| Compound | System | Functional | Remark | Molecular E_ads, negative for exothermic adsorption [eV] |
|---|---|---|---|---|
| a-SiO2 substrate with 4.1 Si-CH3 sites per square nanometre | MoCl5 adsorbed, in-plane cell area 1.45 nm² | rev-vdW-DF2//r2SCAN+rVV10 | not checked against measurements; one patch of a glass that a learned potential made; the slab may have a lower form | -0.47 |
| amorphous Si3N4 with 4.3 NH2 and 4.3 NH per nm² | Mo(CO)6 adsorbed on a full inhibitor layer of methanesulfonic acid (bound by MeSO3H + NH2* → CH3SO3* + NH3; 3.4 per nm²), 1.16 nm² cell | r2SCAN+rVV10 | not checked against measurements; one patch of a glass that a learned potential made; the slab has a lower form | -0.67 |
| clean Ru(0001) | tricarbonyl(trimethylenemethane)ruthenium adsorbed on a full inhibitor layer of pivalic acid (bound by tBuCOOH → C5H9O2* + ½ H2; 3.8 per nm²), less one molecule per cell,, in-plane cell area 1.57 nm² | optB88-vdW//r2SCAN+rVV10 | not checked against measurements; it binds more strongly between the inhibitors | -0.70 |
| amorphous HfO2 surface bearing 6.7 OH groups per nm² | tetrakis(dimethylamido)hafnium adsorbed on a full inhibitor layer of iodoethane (bound by EtI → C2H5* + I*; 1.7 per nm²), in-plane cell area 1.19 nm² | ωB97M-V//r2SCAN+rVV10 | not checked against measurements; crowded by its periodic images; includes a rearrangement of the surface; one patch of a glass that a learned potential made | -1.18 |
| clean Mo(110) | MoO2Cl2 adsorbed on a full inhibitor layer of methanethiol (bound by MeSH → CH3S* + ½ H2; 7.8 per nm²), less one molecule per cell,, in-plane cell area 1.54 nm² | optB88-vdW//r2SCAN+rVV10 | not checked against measurements; the inhibitors move aside, over an unknown barrier | -2.20 |
| clean W(110) | H2 adsorbed on a full inhibitor layer of butylphosphonic acid (bound by BuPO3H2 → PC4H10O3* + ½ H2; 5.4 per nm²), in-plane cell area 1.48 nm² | r2SCAN+rVV10 | this method missed its lab check on layers' densities and losses | -0.10 |
| pristine (100) surface of TiN | MoO2Cl2 adsorbed on a full inhibitor layer of CF3COOH (bound by CF3COOH → C2O2F3* + ½ H2; 5.6 per nm²), in-plane cell area 1.78 nm² | optB88-vdW//r2SCAN+rVV10 | not checked against measurements | -0.35 |
| amorphous Al2O3 surface bearing 7.2 OH groups per nm² | HfCl4 adsorbed on a full inhibitor layer of aniline (bound by aniline + OH* → C6H6N* + H2O; 4.5 per nm²), in-plane cell area 1.11 nm² | rev-vdW-DF2//r2SCAN+rVV10 | not checked against measurements; one patch of a glass that a learned potential made; the slab has a lower form | -0.30 |
| clean Cu(111) | SiH4 adsorbed, in-plane cell area 0.88 nm² | optB88-vdW//r2SCAN+rVV10 | not checked against measurements | -0.08 |
| hydroxylated monoclinic ZrO2(-111), with 4.5 bridging OH per nm² | bis(ethylbenzene)molybdenum adsorbed, 1.33 nm² cell | ωB97M-V//r2SCAN+rVV10 | not checked against measurements | -1.32 |
| Cu2O(100) with 5.6 bridging OH per 100 Å² (model for the native oxide on copper) | HfCl4 adsorbed on a full inhibitor layer of butylphosphonic acid (bound by BuPO3H2 + OH* → PC4H10O3* + H2O; 5.6 per nm²), in-plane cell area 1.43 nm² | optB88-vdW//r2SCAN+rVV10 | not checked against measurements | -0.42 |